First-principles data

Compound & Symmetry & Theory & Result \\
\hline
LaRh6Si4 & P-6m2 & PBEsol & resistivity of a square wire of width 8 nm at 300 K 35.8 uOhm cm \\
tripotassium vanadate (K3VO4) & I-42m, tetragonal & HSE06 & theoretical min. direct gap 5.54 eV \\